First-principles data

PET-OMat-S (machine-learned potential) run on FeAlH6 (R-3) finished: formation energy = 0.2 eV atom⁻¹